GGA-PBEsol predicts that gallium substituting for tin (Ga_{Sn}) (site 3 of 3) in SrSn₅Te₆ (C2/m, #12) (1 in 15) has a calculated maximum bandgap in the neighbourhood of the Fermi energy of 0.284 eV and a calculated gap between the highest occupied and lowest unoccupied levels of 0.000 eV.
MACE-MPA-0 (machine-learned potential) gives CaMg₅Sn₆ (C2/m, #12) (remark: doubtful) a compression modulus of 42 GPa.
optB86b-vdW gives FeNi₆Ge (P4/mmm, #123) an average DOS within approximately ±0.4 eV of the Fermi level of 0.841 states/eV per atom, a spin polarization P close to the Fermi level of -32.43 % and a largest single-site spin moment (m_max) of 2.843 Bohr magnetons.
HSE predicts that Li4S3OH4 (Pm) has a V/N of 13.4 Å³/atom.